DFT results

- a free-standing (100) film of 6 cation layers cut from antipolar orthorhombic (Pbca) ZrO2, indexed on a 10.1 × 5.3 × 5.1 Å cell, at +3% biaxial strain, bare: one-shot HSE06 on r2SCAN+rVV10 orbitals and geometries (remark: this method missed its lab check; it may have no barrier to the lower form; only metastable; the k-mesh can miss a band edge) average bulk-referenced IP of the two surfaces 8.66 eV
- gaseous C2H5I⁺, doublet, cation of: iodoethane: ωB97X-D3(BJ) ZPE correction 1.756 eV, min. harmonic vib. freq. 227 cm^-1, highest harmonic vibrational frequency 3182 cm^-1
- the reaction C6H6* + O* → cyclo[CCHCHCHCHCH]* + OH* on W(110): rev-vdW-DF2 (remark: not checked against measurements) energy change of the surface reaction, each species adsorbed on its own 1.24 eV
- monoclinic HfO2, defect pair of oxygen-site nitrogen and hafnium-site silicon (NO–SiHf), charge 0, spin 1/2, on the O site with 4 Hf at a mean 2.20 Å, about C1 symmetry, nucleus: O with 1 Si at 1.65 Å and 2 Hf at 2.07 to 2.16 Å, 2.65 Å from the atom with the most spin: hybrid DFT (HSE06) (remark: this charge is never the stable one) smallest-magnitude principal value of the ¹⁷O hyperfine tensor -2.53 MHz, principal component of A(¹⁷O) with the second-largest magnitude -2.58 MHz, largest-magnitude principal value of the ¹⁷O hyperfine tensor -12.4 MHz, core correction A_1c to the ¹⁷O Fermi-contact hyperfine coupling 2.38 MHz
- am-SiO2 with a surface OH concentration of 4.1 per nm², C atom (in a molecule with no bond to the surface; bonded to 2 H, N and C; one of 4 alike) of intact adsorbed Zr(NEtMe)4, adsorbed at an areal density of 0.69/nm²: HSE06 ΔSCF on r2SCAN+rVV10 geometries (remark: not checked against measurements; one small patch, and a learned potential made the glass; the surface is metastable, as it has a lower form; at best metastable, as a reacted form is lower) core-level C 1s binding-energy shift (relative to C bonded to 2 H, N and C in gaseous Zr(NEtMe)4) 0.13 eV
- RuHfSi (space group Ima2, #46), r2SCAN cell and atomic positions, with b > a > c: DFT (r2SCAN) specific Sharvin conductance, (001) plane 0.148 ×10¹⁵ S/m², specific Sharvin conductance, (100) plane 0.390 ×10¹⁵ S/m², specific Sharvin conductance, (010) plane 0.115 ×10¹⁵ S/m², specific Sharvin conductance, (110) plane 0.344 ×10¹⁵ S/m², specific Sharvin conductance, (101) plane 0.294 ×10¹⁵ S/m², specific Sharvin conductance, (011) plane 0.149 ×10¹⁵ S/m²
- Cl-terminated Si(100)-(2×1) (one Cl per dimer atom), one impact of a neutral 50 eV Ar atom, incident at 55° from the normal, on a line that passes 1.76 Å from Cl 1.9 Å above the top and 0.50 Å from Cl 1.9 Å above the top, slab at 0 K, depths below the host's highest atom, negative above it: r2SCAN molecular dynamics (remark: one trajectory, not a mean) kinetic energy (KE) of the substrate atoms at a simulation time of 0.8 fs 0.00 eV, kinetic energy (KE) of the substrate atoms at a simulation time of 5 fs 0.00 eV, kinetic energy (KE) of the substrate atoms at a simulation time of 9.2 fs 0.00 eV, kinetic energy (KE) of the substrate atoms at a simulation time of 13.4 fs 0.06 eV, kinetic energy (KE) of the substrate atoms at a simulation time of 17.8 fs 0.51 eV, kinetic energy (KE) of the substrate atoms at a simulation time of 22.2 fs 1.66 eV
- gas-phase reaction Ge(NMe2)2 → GeH(NMe2) + MeN=CH2: PBE0-D3(BJ) (remark: not checked against measurements) enthalpy of reaction at 298 K 147.5 kJ mol⁻¹, ΔS of reaction at T = 298 K and p = 1 bar 171 J/(mol K)
- Si-terminated C49-TiSi2(021) with one Ti atom 1.3 Å below the surface replaced by P, axes a < c < b, P relaxes off the site: BEEF-vdW on rescaled rev-vdW-DF2 geometries (remark: the same calculation in rev-vdW-DF2 missed its lab check on pure metals; the real surface would probably be partly covered by its own adatoms; metastable, as the impurity lies lower away from the site; reference state: metastable, as a structure with a displaced host atom lies over 1 eV lower) segregation energy ΔE_seg referenced to a like site 4.5 Å beneath the surface (negative values favour this site) -2.10 eV
- aqueous cleavage of the Ge-Ge bond of GeH3-GeH3 (a cluster model of germanium) by HF2⁻, 3 extra explicit H2O, [etchant] = 1 M, direct, adduct-free alternative to the lowest pathway found: ωB97M-V/C-PCM//B3LYP-D4 (remark: this method missed its lab check; rough, as a constrained structure stands in for a saddle; ωB97M-V's barriers for Ge and SiGe are far above those from measured etch rates) Gibbs free energy of activation ΔG‡ at 25 °C for the greatest climb from the reactants or any previously reached minimum 151.6 kJ mol⁻¹
- reaction dmbd* + O* → CH3C(CH2)C(CH2)CH2* + OH* on Ru(10-15), dmbd: 2,3-dimethylbutadiene: rev-vdW-DF2 (remark: not checked against measurements) energy change of the surface reaction, each species adsorbed on its own 0.19 eV
- SiC (space group P63mc, #186), one V atom replacing Si at a (6,2) stacking fault (double Shockley type) on the (0001) plane, 4H polytype, Zhdanov stacking sequence running towards the silicon face, in the +1 charge state: HSE06 on r2SCAN geometries (VASP) (remark: not checked against measurements; uncertain by about 0.01 eV from the potential step across the fault) energy change on moving the guest from a bulk cubic site on its lower-energy side of the polar fault to the site nearest the fault plane (negative if bound) 0.070 eV, energy change on moving the guest from a bulk cubic site on its lower-energy side of the polar fault to the lowest-energy site near the fault (negative if bound) 0.022 eV
- amorphous In-Ga oxide (In:Ga = 1:5), O atom (bonded to 1 In and 2 Ga; to 2 In and 2 Ga without the defect; 2.45 Å from the defect) at an O vacancy (charge +2; the missing O was bonded to 1 In and 3 Ga; nearest metals In at 2.0 Å, Ga at 2.2 Å, Ga at 2.4 Å, Ga at 2.8 Å and Ga at 3.3 Å): DFT (r2SCAN) (remark: such values missed their lab check; a learned potential made the glass; includes a lasting rearrangement of the glass) NQCC C_Q for ¹⁷O 4.25 MHz, quadrupolar asymmetry 0.86
- As dangling bond, one As, one Ga and one In backbond, near the Al2O3/In0.5Ga0.5As(001) interface with As-terminated In0.5Ga0.5As, 1.4 Å into the In0.5Ga0.5As from interface 2, the lower As-terminated (001) face of In0.5Ga0.5As against Al2O3, total charge 0, reaction: among the atoms of As• + HF, a step that breaks As-H and forms As-H: LC-ωPBE (remark: one path at one site in one model; the dangling bond's spin starts on another atom; not checked against measurements) energy of the initial state with respect to the neutral dangling bond plus free HF -1.70 eV, reaction energy for infinitely separated reactants and products 1.87 eV
- amorphous InGaZnO4 (cooled at 3 K/ps), nearest metal to an H on metal at an O vacancy holding one H (charge +1): DFT (r2SCAN) (remark: such values missed their lab check; a learned potential made the glass; most sites include a lasting rearrangement of the glass) mean abs(C_Q) of ⁷¹Ga for 9 sites with Ga as that atom 16.5 MHz, minimum absolute ⁷¹Ga quadrupolar coupling constant C_Q among 9 sites where that atom is Ga 10.0 MHz, largest absolute ⁷¹Ga NQCC (C_Q) across 9 sites where that atom is Ga 21.8 MHz, 1σ site-to-site scatter of the unsigned ⁷¹Ga quadrupole coupling C_Q (e²qQ/h) for 9 sites where the atom in question is Ga 3.8 MHz
- oxygen-deficient ferroelectric o-phase Hf0.5Zr0.5O2 (Pca2_1), uncompensated, O-site vacancy fraction 1.56%, stress-free, single Hf16Zr16O63 special quasirandom structure, collective polarization reversal through the Pbcm intermediate with oxygen crossing the cation planes: r2SCAN+rVV10 (remark: this method missed its lab check; real films switch at far lower fields) intrinsic coercive field for forward switching, from the steepest slope of the energy path 14.8 MV/cm, intrinsic coercive field for backward switching, from the steepest slope of the energy path 14.8 MV/cm
- gas-phase reaction NiCl2(tmeda) → NiCl2 + tmeda, tmeda: tetramethylethylenediamine: a collision-limit estimate on r2SCAN-D4//PBE0-D3(BJ) (remark: not checked against measurements) common logarithm of an upper bound on the high-pressure-limit rate constant in s⁻¹ at 200 °C -5.7, common logarithm of an upper bound on the high-pressure-limit rate constant in s⁻¹ at 300 °C -1.4, common logarithm of an upper bound on the high-pressure-limit rate constant in s⁻¹ at 400 °C 1.5
- gas-phase reaction cod → cyclo[CCCH2CH2CHCHCH2CH2] + H2, cod: 1,5-cyclooctadiene: rev-vdW-DF2//PBE0-D3(BJ) (remark: not checked against measurements) enthalpy of reaction at 298 K 188.2 kJ mol⁻¹
- Si-N bond-breaking reaction in wet etching of silicon nitride by aqueous F⁻ (cluster model Si(NH2)2F-NHSiH3), 3 added explicit waters, c(etchant) = 1 mol/L, along the associative path: PBE0-D3(BJ)/SMD//B3LYP-D4 (remark: this method missed its lab check; ωB97M-V's Si-N barriers are far below those from measured etch rates) Gibbs free energy of activation ΔG‡ at 25 °C for the greatest climb from the reactants or any previously reached minimum 73.9 kJ mol⁻¹, log10(k_Eyring/s⁻¹) per bond at 25 °C with 1 mol/L etchant -0.2
- gas-phase dissociative ionization e⁻ + Hf(NEtMe)2 → Hf(NEtMe) + NEtMe⁺ (rearranged) + 2 e⁻: ωB97M-V//ωB97X-D3(BJ) (remark: not checked against measurements) thermodynamic energy threshold E_thr at 0 K 8.96 eV
- reaction Hf(N(CH3)2)(NH3)* → Hf(HN(CH3)2)(NH2)* on Hf/N-terminated HfN(100): harmonic transition-state theory on RPBE//rev-vdW-DF2 (remark: the program warned about an electronic state; further bonds break past the saddle) decadic logarithm of the forward rate coefficient in s⁻¹ at 200 °C 1.1, decadic logarithm of the forward rate coefficient in s⁻¹ at 300 °C 3.0, decadic logarithm of the forward rate coefficient in s⁻¹ at 400 °C 4.3, log10 k_r (s⁻¹) for the reverse reaction at 300 °C 0.5
- a-In–Ga–Zn–O with cation ratio In:Ga:Zn = 4:1:1, In atom (neighbours O at 2.08, 2.19, 2.20, 2.21 and 2.25 Å; nearest metal Zn at 3.01 Å; 5.06 Å from the defect) at an O vacancy (charge +1; the missing O was bonded to 2 In and 1 Ga; nearest metals In at 1.9 Å, In at 2.0 Å, Ga at 2.8 Å, In at 3.2 Å and In at 4.0 Å): HSE06 on r2SCAN geometries (remark: not checked against measurements; a learned potential made the glass; it may ionize in a larger cell; this method's Ga and In couplings were 30 to 70% too small in two measured radicals; the isotropic part lacks core polarization; this form is never the stable one in HSE06) ¹¹⁵In isotropic hyperfine coupling constant 78.5 MHz, ¹¹⁵In hyperfine interaction along the principal axis of weakest coupling 77.3 MHz, intermediate-magnitude principal value of the ¹¹⁵In hyperfine tensor 77.5 MHz, strongest principal hyperfine coupling to the indium-115 nucleus 80.8 MHz
- amorphous Si3N4 with 4.3×10¹⁴ cm⁻² NH2 and 4.3×10¹⁴ cm⁻² NH, tricarbonyl(trimethylenemethane)ruthenium adsorbed on a full inhibitor layer of dichlorodimethylsilane (bound by SiMe2Cl2 + H* → SiC2H6Cl* + HCl; 2.6 per nm²), less one molecule per cell,, 1.16 nm² periodic slab model: rev-vdW-DF2//r2SCAN+rVV10 (remark: not checked against measurements; one patch of a glass that a learned potential made; the slab has a lower form) adsorption energy of the intact molecule, negative when bound -0.52 eV
- gas-phase reaction MoCl5 + NH3 → MoCl4(NH2) + HCl: CCSD(T)//PBE0-D3(BJ) (remark: not checked against measurements; the barrier from the reactants' complex may be much higher) enthalpy of activation at 298 K (one step, relative to separated reactants) 19.7 kJ mol⁻¹
- (0001)-oriented α-Al2O3 with a hydroxylated surface (15.3 bridging OH sites/nm²), ordered monolayer of the aminosilane C8H21NSi (O-H* + R-SiMe2(NMe2) → O-SiMe2R* + HNMe2, R = butyl): BEEF-vdW on rev-vdW-DF2 geometries (remark: not checked against measurements; a small difference, which magnifies errors) grafting energy per additional molecule between grafting densities of 2.04 and 2.56 nm⁻² (negative = favourable) -0.3 eV, grafting energy per additional molecule between grafting densities of 2.56 and 3.41 nm⁻² (negative = favourable) 4.3 eV
- reaction (Cp)* → cyclo[CCHCHCHCH]* + H* on Si-terminated MnP-type RhSi(011) (axes b < a < c): r2SCAN+rVV10//rev-vdW-DF2 (remark: the same calculation in rev-vdW-DF2 missed its lab check; the barrier may be too low, as DFT didn't follow the whole path) E_TS − E_IS, with the adsorbed reactant as initial state 1.31 eV
- surface-bound SiCl on the (211) facet of rhodium, periodic surface cell of 1.07 square nanometres: r2SCAN+rVV10//rev-vdW-DF2 (remark: the slab's lower magnetic state isn't used) adlayer formation energy per adsorbate at 0.9 nm⁻², from SiH4(g), HCl(g) and H2(g) -3.98 eV, adlayer formation energy per adsorbate at 2.8 nm⁻², from SiH4(g), HCl(g) and H2(g) -3.96 eV, adlayer formation energy per adsorbate at 3.7 nm⁻², from SiH4(g), HCl(g) and H2(g) -3.82 eV, adlayer formation energy per adsorbate at 5.6 nm⁻², from SiH4(g), HCl(g) and H2(g) -3.47 eV, adlayer formation energy per adsorbate at 7.5 nm⁻², from SiH4(g), HCl(g) and H2(g) -3.29 eV, adlayer formation energy per adsorbate at 9.4 nm⁻², from SiH4(g), HCl(g) and H2(g) -3.05 eV
- Rh3W (space group P63/mmc, #194): r2SCAN with spin–orbit coupling (remark: not checked against measurements) specific Sharvin conductance, (0001) plane 0.758 ×10¹⁵ S/m², specific Sharvin conductance, (10-10) plane 0.630 ×10¹⁵ S/m², specific Sharvin conductance, (11-20) plane 0.622 ×10¹⁵ S/m², specific Sharvin conductance, (10-11) plane 0.769 ×10¹⁵ S/m², average Sharvin conductance per unit area over all plane orientations 0.718 ×10¹⁵ S/m²
- TiN(001)/amorphous HfO2/TiN(001) with an excess of 5.2 O atoms nm⁻², Hf atom (bonded to 6 O at 1.96 to 2.20 Å and 1 N at 2.57 Å; 2.1 Å from the defect's centre; 2.5 Å into the amorphous HfO2 from the electrode's outer plane) at an O vacancy (2.1 Å into the amorphous HfO2 from the electrode's outer plane) in a stack: LAK ΔSCF on r2SCAN geometries (remark: atoms' shifts narrowly missed their lab check; one small model of the interface; the stack has a lower, rebuilt form; includes a wider rearrangement of the stack; atoms move off their sites; the oxide's binding energies are probably too high) Hf 4f binding-energy shift from gaseous HfF4 (Fermi-level reference for the solid, vacuum-level reference for the gas) -8.73 eV
- H2(ads) on the mixed Mo–Si termination of tetragonal MoSi2(110): detailed balance with unit sticking on RPBE//rev-vdW-DF2 (remark: the same calculation in rev-vdW-DF2 missed its lab check on binding energies) lg(k_des/s⁻¹) at T = 200 °C 11.1, lg(k_des/s⁻¹) at T = 300 °C 11.6, lg(k_des/s⁻¹) at T = 400 °C 12.0
- GaN (space group P63mc, #186), wurtzite-type, sheared along [-12-10] on (10-10) with the remaining stresses relaxed to zero: DFT (r2SCAN) ΔV/V_0 at shear strain γ = 1.4% 0.0 %, ΔV/V_0 at shear strain γ = 3.5% 0.0 %, ΔV/V_0 at shear strain γ = 7% -0.1 %, ΔV/V_0 at shear strain γ = 10.5% -0.3 %, ΔV/V_0 at shear strain γ = 14% -0.5 %, ΔV/V_0 at shear strain γ = 17.5% -0.8 %
- the gas-phase dissociation Ga(NEtMe)3⁻ → Ga(NEtMe)2⁻ + NEtMe: ωB97M-V//ωB97X-D3(BJ) (remark: not checked against measurements) dissociation energy D_0 1.53 eV